## orthorhombic C14H8ClNO2 (P212121, No. 19)
r2SCAN+D3(BJ) results
remark: without LO-TO splitting
highest zone-center phonon frequency: 3221 cm-1